Crystal & Space group & Case & Theory & Result \\
\hline
La2FeCoO6 & No. 148 & -2.25% uniaxial strain along [0001], other dimensions held & SCAN & largest on-site spin moment 3.957 Bohr magnetons \\
ZrVS3Se & No. 6 & +1.5% uniaxial strain along [010] & HSE06 & largest on-site spin moment 1.180 Bohr magnetons \\
KCrF6 & R-3 & spins 120° spiral & LDA & largest on-site spin moment 0.773 Bohr magnetons; E − E(FM start) 38.12 meV per Cr atom \\
KNaPuCl6 & No. 8 & +3% biaxial strain in the (001) plane & r2SCAN & largest on-site spin moment 4.330 Bohr magnetons \\